Formula  Case  Method  Remark  ΔE(free molecule + empty glass → pre-reaction complex) [eV]
a-C:H (36 at.% H, C96H54)  reaction C=C + H2O → C(OH)-CH of one molecule with one C=C bond, at one 1.34 Å bond picked as typical, with the attacked C bonded to 1 H and 2 C, and the double bond's other C to 1 H and 2 C at angles of 119° and 121° to the bond  r2SCAN on r2SCAN+rVV10 geometries  not checked against measurements; the glass is a bond-switching model  0.29
amorphous carbon-doped silicon oxide (SiCOH) with a methyl/Si molar ratio of two thirds (represented by Si27C18O45H54)  reaction Si-CH3 + CH3OH → Si-OCH3 + CH4 of one molecule with one Si-CH3 bond, at one 1.84 Å bond picked for a low transition state and for a low product, with the attacked Si bonded to 3 O and 1 C, and the leaving C to 3 H and 1 Si at angles of 109°, 112° and 112° to the bond  rev-vdW-DF2 on r2SCAN+rVV10 geometries  not checked against measurements; the glass is a bond-switching model  -0.56